- TaNiCo in P63/mmc: HSE06 hybrid DFT computed band gap Eg 0.00 eV
- hexagonal CaPt3B in P-6m2: r2SCAN+SOC mean atomic volume 15.4 Å3/atom
- rhombohedral InSiP in R3m: r2SCAN meta-GGA polycrystalline transverse sound velocity 3.253 km/s, elastic Debye temperature θD 374.7 K
- kesterite Cu2ZnSnSe4, (100) in-plane biaxial strain of +1%, no out-of-plane cell relaxation: r2SCAN+rVV10 total energy per atom referenced to zero strain 2.017 meV atom⁻¹, average in-plane stress (σxx + σyy)/2 (tensile > 0) 1.389 GPa